DFT results

Al3NP2 [P63mc], neutral Al vacancy (next to 4 P), 48-atom cell by DFT (PBEsol) (remark: doubtful) => cell spin magnetic moment 0.268 Bohr magnetons, maximum spin magnetic moment on a single atom 0.022 Bohr magnetons
geikielite (MgTiO₃) by DFT-LDA => calculated minimum direct band gap 3.598 eV [experiment: band gap 3.7 eV (geikielite)]
hexagonal Ta₄GaGeC₂ [P-6m2], (11-20) surface, 6.3 Å thick layer by r2SCAN+SOC (remark: doubtful: it includes the strain energy of another functional's geometry) => surface energy per unit area 2.50 J m-2
La3AuZn2 [P4/mmm] by rMS-RPBEl => average DOS within approximately ±0.2 eV of the Fermi level 0.908 states/eV per atom
palmierite-type Sr₃V₂O₈, substitutional Al impurity at the vanadium site (Al_V), 25% Al doping by r2SCAN meta-GGA => cell spin magnetic moment 2 Bohr magnetons
orthorhombic Pd₃Cu₃In₂ [Pmmm], substitutional Pt impurity at the Pd site (Pt_Pd) (site 2 of 3), 1/12 substitution by r2SCAN meta-GGA => substitution energy E_sub -0.12 eV
triclinic Mg₃CdZn₂Te₆ [P1], substitutional Sb impurity at the Te site (Sb_Te) (site 5 of 6), 1/24 substitution by r2SCAN+D4 => cell spin magnetic moment 1 Bohr magnetons, maximum spin magnetic moment on a single atom 0.290 Bohr magnetons
MnGeO3 [Cmcm], neutral Ge vacancy, 30-atom cell, from the pure elements by TPSS (remark: not the ground state; doubtful: it includes the strain energy of another functional's geometry) => defect formation energy 1.85 eV